| Compound | Symmetry | Method | Remark | Mixing energy relative to AcCdPO and AcCdAsO in the P4/nmm structure [meV/atom] |
|---|---|---|---|---|
| Ac4Cd4As3PO4 | I4mm, No. 107 | hybrid DFT (HSE06) | doubtful: it includes the strain energy of another functional's geometry | 0.976 |